compound  symmetry  case  method  result  experimental value
ScMn4Be8  I4/mmm  -  r²SCAN  D_calc 4.18 g/cm³; cohesive energy 3.79 eV atom⁻¹; density of states at the Fermi level 0.498 per eV per atom  -
epsilon-Ag2V4O11  C2/m  -  r²SCAN  D_calc 4.73 g/cm³; energy relative to competing phases 24 meV atom⁻¹; cohesive energy 5.37 eV atom⁻¹  -
NiFe2O2F4  P42/mnm  -  r²SCAN+U  maximum altermagnetic spin splitting 0.51 eV; average altermagnetic spin splitting 0.100 eV; altermagnetic (AM) stabilisation energy ΔE = min(E_non-AM) − min(EAM) 16.2 meV per magnetic atom  -
Li₂ZrBr₆  No. 163  -  r²SCAN  E_form -1.7 eV atom⁻¹  -
B₂O₃  No. 41  non-spin-polarized  r²SCAN  E_form -2.5 eV atom⁻¹  B2O3 (phase not stated): formation enthalpy -302 kcal/mol (298 K, crystalline)
K₂AgCuF₆  No. 146  -  r²SCAN  average volume per atom 15 A^3/atom  -
Rb₂HgNiCl₆  No. 225  transition: Néel  r²SCAN+rVV10 fit to orders, mean field  mean-field Néel temperature T_N from energy mapping 127 K  -
Li₅Fe₂Al₃O₁₀  No. 12  -  r²SCAN+U  average volume per atom 8 A^3/atom  -
Na₂FeCl₄  No. 55  -  r²SCAN  E_form -1.7 eV atom⁻¹  -
VO(OH)  No. 31  -  r²SCAN+rVV10  maximum local magnetic moment 1.54 Bohr magnetons; μ_0M_s 0.72 T; spin polarization ratio at the Fermi energy (absolute value) 100 %; energy gain of the FM state over the most stable alternative spin configuration 20 meV per magnetic atom  -
Mg₃N₂  No. 194  -  r²SCAN  calculated Eg 1.9 eV  Mg3N2 (anti-bixbyite, Ia-3): band gap 2.8 eV
Rb₂CuMnBr₆  No. 55  -  r²SCAN+rVV10  average volume per atom 28 A^3/atom  -
AcCoO₃  No. 167  -  r²SCAN+U  maximum local magnetic moment 2.04 Bohr magnetons; μ_0M_s 0.39 T; spin polarization ratio at the Fermi energy (absolute value) 100 %; energy gain of the FM state over the most stable alternative spin configuration 108.4 meV per magnetic atom  -
W₅Ge₃  No. 140  -  r²SCAN  calculated Eg 0.0 eV  -
cubic perovskite RbPbCl₃  -  -  r²SCAN  magnetization M 0.0 μB per atom  -
Zn₃Al₂Sb₂Te₃  No. 44  -  TASK  calculated TASK lowest direct band gap minus fundamental band gap 0.00 eV  -